Simulation summary

c-BBB/Ru(0001) by rev-vdW-DF2 (remark: this method missed its lab check; some starts fell apart, so it may be short-lived) → formation energy ΔE_f with respect to gaseous BH₃ and H₂ -3.15 eV